amorphous form of InGaZnO$_4$, Ga atom (bonded to 4 O at 1.81 to 1.92 Å), pristine, quenched model 1 by LAK on r2SCAN geometries (remark: such values missed their lab check; a learned potential made the glass) -> ⁷¹Ga QCC (C_Q) 14.4 MHz